Simulation summary

ordered ZnGeAs0.5P1.5 (100) in #5, top layer a half layer of P, then ZnGe, from the bulk band edges
functional: HSE06
electron affinity χ: 3.91 eV

SrLaGaS4 (001) in #11, top layer Sr, then S, from the bulk band edges
functional: HSE06
electron affinity χ: 1.69 eV

SrFe2OS2 (031) in #59, top layer a half layer of O, then 2 S, from the bulk band edges
functional: HSE06
electron affinity χ: 3.46 eV

ordered In0.75Al0.25N (001) in #8, top layer a half layer of In, then N, from the bulk band edges
functional: HSE06
electron affinity χ: 3.43 eV